Calculated properties

| Compound | Case | Theory | Remark | Result |
|---|---|---|---|---|
| step N2H4* + O* → NH2NH* + OH* on Ru(0001) with a preadsorbed O coverage of 9.8 nm⁻² | A = 1.02 nm² | harmonic transition-state theory on rev-vdW-DF2 | this method missed its lab check on clean surfaces' barriers; the layer rearranges into a higher form than its reference, and a lower one may exist | common logarithm of the rate constant of the forward reaction in s⁻¹ per site, at 200 °C and unit coverages 5.8; common logarithm of the rate constant of the forward reaction in s⁻¹ per site, at 300 °C and unit coverages 6.9; common logarithm of the rate constant of the forward reaction in s⁻¹ per site, at 400 °C and unit coverages 7.8; common logarithm of the rate constant of the back reaction in s⁻¹ per site, at 300 °C and unit coverages 4.9 |
| elementary step CH3C* + * → CH3* + C* on Mo(110) | - | harmonic transition-state theory on r2SCAN+rVV10//rev-vdW-DF2 | the same calculation in rev-vdW-DF2 missed its lab check on barriers | decadic logarithm of the forward rate coefficient in s⁻¹ at 200 °C -2.9; decadic logarithm of the forward rate coefficient in s⁻¹ at 300 °C -0.2; decadic logarithm of the forward rate coefficient in s⁻¹ at 400 °C 1.7; common logarithm of the rate constant of the back reaction in s⁻¹ per site, at 300 °C and unit coverages -1.5 |
| Ir(111) surface reaction step Ir(CO)3(s) + AlH3Cl(s) → IrH(CO)3(s) + AlH2Cl(s), with (s) denoting an adsorbed surface species | - | harmonic transition-state theory on r2SCAN+rVV10//rev-vdW-DF2 | the same calculation in rev-vdW-DF2 missed its lab check on barriers; a bond is so stretched that an adsorbate may be little more than its pieces; an earlier saddle may be higher | common logarithm of the rate constant of the forward reaction in s⁻¹ per site, at 200 °C and unit coverages 8.9; common logarithm of the rate constant of the forward reaction in s⁻¹ per site, at 300 °C and unit coverages 9.7; common logarithm of the rate constant of the forward reaction in s⁻¹ per site, at 400 °C and unit coverages 10.2; common logarithm of the rate constant of the back reaction in s⁻¹ per site, at 300 °C and unit coverages 11.7 |
| reaction Ti(cyclo[CCHCHCHCH])* → Ti* + cyclo[CCHCHCHCH]* on Si-terminated C54-TiSi2(111) | - | harmonic transition-state theory on rev-vdW-DF2 | this method missed its lab check on barriers | decadic logarithm of the forward rate coefficient in s⁻¹ at 200 °C -11.0; decadic logarithm of the forward rate coefficient in s⁻¹ at 300 °C -6.6; decadic logarithm of the forward rate coefficient in s⁻¹ at 400 °C -3.6 |
| CH3OH* + Cl* → CH3O* + HCl* on Ni(111) | - | harmonic transition-state theory on rev-vdW-DF2 | this method missed its lab check on barriers | common logarithm of the rate constant of the forward reaction in s⁻¹ per site, at 200 °C and unit coverages 1.0; common logarithm of the rate constant of the forward reaction in s⁻¹ per site, at 300 °C and unit coverages 3.1; common logarithm of the rate constant of the forward reaction in s⁻¹ per site, at 400 °C and unit coverages 4.7; common logarithm of the rate constant of the back reaction in s⁻¹ per site, at 300 °C and unit coverages 10.7 |
| SiFI* → SiI* + F* on the Si-terminated NiSi2(111) surface | - | harmonic transition-state theory on r2SCAN+rVV10//rev-vdW-DF2 | the same calculation in rev-vdW-DF2 missed its lab check on barriers; only an estimate, as no saddle converged | decadic logarithm of the forward rate coefficient in s⁻¹ at 200 °C 6.4; decadic logarithm of the forward rate coefficient in s⁻¹ at 300 °C 7.5; decadic logarithm of the forward rate coefficient in s⁻¹ at 400 °C 8.3; common logarithm of the rate constant of the back reaction in s⁻¹ per site, at 300 °C and unit coverages 3.6 |
| the reaction Al(CH3)3* → Al(CH3)2* + CH3* on Al/Ni-terminated NiAl(110) precovered with 7.5 CH3 per nm² | 0.94 nm² cell | harmonic transition-state theory on optB88-vdW//rev-vdW-DF2 | the same calculation in rev-vdW-DF2 missed its lab check on clean surfaces' barriers; the barrier may be too high, as the path starts above the reactants' lowest state; the saddle has no imaginary mode on a rigid slab; may be too fast, as any rise to the separated fragments isn't counted | decadic logarithm of the forward rate coefficient in s⁻¹ at 200 °C -3.9; decadic logarithm of the forward rate coefficient in s⁻¹ at 300 °C -1.5; decadic logarithm of the forward rate coefficient in s⁻¹ at 400 °C 0.1; log10 of the reactive sticking probability at 300 °C, assuming no blocking by the layer -12.5 |
| Al(CH3)2BrCl* → Al(CH3)2Br* + Cl* on the Al-terminated Al3Ti(110) surface | - | harmonic transition-state theory on r2SCAN+rVV10//rev-vdW-DF2 | the same calculation in rev-vdW-DF2 missed its lab check on barriers; the path may rise further; only an estimate, as no saddle converged; further bonds break past the saddle | decadic logarithm of the forward rate coefficient in s⁻¹ at 200 °C 6.6; decadic logarithm of the forward rate coefficient in s⁻¹ at 300 °C 7.6; decadic logarithm of the forward rate coefficient in s⁻¹ at 400 °C 8.4 |